| Crystal | Space group | Method | Result |
|---|---|---|---|
| Rb2CaBrCl3 | Immm | r²SCAN+rVV10 | avg. Bader vol. (Rb) 30.7 Å³; avg. Bader vol. (Ca) 12.5 Å³; avg. Bader vol. (Br) 38.1 Å³; avg. Bader vol. (Cl) 38.6 Å³ |
| Sn3RuCo2Sc3 | P-62m | r2SCAN | density of states at the Fermi level with spin-orbit coupling 0.56 per eV per atom |